First-principles data

Compound  Space group  Theory  Result
Mo2Ru  I4/mmm  r2SCAN meta-GGA  average volume per atom 15.2 Å³ per atom
Sc$_{2}$InTe  R$\bar{3}$m  r2SCAN meta-GGA  elastic stiffness coefficient c$_{13}$ 54.27 GPa; elastic stiffness coefficient c$_{33}$ 99.14 GPa; elastic stiffness coefficient c$_{44}$ 53.79 GPa; Poisson's ratio (Voigt–Reuss–Hill average) 0.298; polycrystalline P-wave velocity 4.335 km/s; transverse wave speed c$_{T}$ in a polycrystalline solid 2.324 km/s